Simulation summary

| Crystal | Symmetry | Theory | VB1–VB2 splitting [eV] |
|---|---|---|---|
| tetragonal GaInZnS₄ | I-4 | r2SCAN | 0.00 |
| Cs3Ir2H9 | P63/mmc | r2SCAN | 0.00 |
| α-S | - | r2SCAN+rVV10 | 0.12 |
| triclinic C₈H₁₂N₂O₅ | P-1 | r2SCAN+rVV10 | 0.01 |
| cubic GaLaF₆ | Fm-3m | r2SCAN | 0.00 |
| α-P₃N₅ | C2/c | r2SCAN | 0.33 |
| pyrochlore Nb₂Ca₂O₇ | - | r2SCAN | 0.00 |
| Bi3W2SbO12 | P1 | r2SCAN | 0.61 |